{"compound": "ferroelectric lithium metaniobate", "system": "niobium-site iron", "method": "r2SCAN meta-GGA", "nearest-neighbour distance d_NN of Fe (neighbour: O), charge +4 [Å]": 1.77, "displacement of Fe from the lattice site in charge state +4 [Å]": 0.64, "nearest-neighbour distance d_NN of Fe (neighbour: O), charge +3 [Å]": 1.71, "displacement of Fe from the lattice site in charge state +3 [Å]": 0.40, "nearest-neighbour distance d_NN of Fe (neighbour: O), charge -3 [Å]": 1.97, "displacement of Fe from the lattice site in charge state -3 [Å]": 0.09}
{"compound": "rhombohedral Bi2Te3", "space_group": "R-3m", "system": "interstitial Na, in the growth that favours it most, with chemical potentials relative to the elements of -1.67 eV for Na", "method": "r²SCAN+rVV10 with HSE06 band edges + a hydrogenic model with r²SCAN's band mass", "remark": "a lower state may be missing; not checked against measurements", "defect formation energy at the valence band maximum (q = 0) [eV]": 0.81}
{"compound": "gas-phase reaction SnMe3(O2CH) → SnMe3 + O2CH", "method": "CCSD(T)//PBE0-D3(BJ)", "remark": "not checked against measurements; a large T1 diagnostic; the program warned about an electronic state", "BDE_298 [kJ/mol]": 421.5}
{"compound": "pristine RuAl(110)", "system": "ordered monolayer of the thiol C18H38S (R-SH → RS* + ½ H2, R = octadecyl), 2-molecule cell, 3.19 molecules/nm²", "method": "r²SCAN+rVV10 on rev-vdW-DF2 geometries", "remark": "not checked against measurements; r2SCAN+rVV10's magnetism here may be an artefact", "energy of reaction per attached molecule starting from the unfunctionalised substrate and the gas (negative if downhill) [eV]": -3.72, "φ (uncoated substrate) [eV]": 4.82}
{"compound": "ferroelectric orthorhombic zirconium(IV) oxide", "system": "interstitial chlorine atom", "method": "HSE06 hybrid DFT", "remark": "a lower state may be missing; the guest may have taken a host atom's site; a charge may not be stable; the carriers may be the host's own; the host's gap may be too narrow; this method missed its lab check", "triple acceptor level (2-/3-) above E_v [eV]": 5.15, "triple acceptor level (2-/3-) below E_c [eV]": 0.38}
{"compound": "ZrB2", "space_group": "P6/mmm", "system": "Os migration by the vacancy mechanism, on Zr's site, paired with a vacancy of Zr", "method": "RPBE on r²SCAN geometries", "remark": "the same calculation in r2SCAN missed its lab check; may not be converged with the cell's size", "Q at fixed vacancy concentration [eV]": 4.25}
{"compound": "α-cristobalite SiO2(101) surface with 4.9 single silanol groups per nm²", "system": "band of the O-H stretch of weakly hydrogen-bonded OH bonded to Si (the lower in wavenumber of 2 such; one mode per cell) at the reacting site after the step O-Hf(C5H5)(OH)2* + H2O → O-Hf(OH)3* + CpH (earlier: HfCp(NMe2)3 binds at O-H and loses NMe2 as HNMe2, then H2O replaces the grafted group's NMe2 with OH, releasing HNMe2 (twice)), 1.6 nm² surface cell", "method": "r²SCAN+rVV10", "remark": "not checked against measurements; the product may have lower forms", "IR intensity per cell from the dynamic dipole normal to the surface [km/mol]": 2.6}
{"compound": "a-Ta3N5", "system": "one Ar atom, at one cell's bottleneck, in a ring of 5 Ta and 5 N atoms, centred 1.68 Å from the nearest atom of the undisturbed glass, closest contact Ar to N 2.50 Å", "method": "PBE0-D3(BJ) on r²SCAN+rVV10 geometries", "remark": "not checked against measurements; a learned potential made the glass; bonds of the glass change; a lower path may be missing", "activation energy for permeation, from the gas phase to the top of the easiest path through the glass [eV]": 4.50, "diffusion activation energy E_D (maximum along the most favourable pathway through the glass, measured from the most stable site) [eV]": 4.44}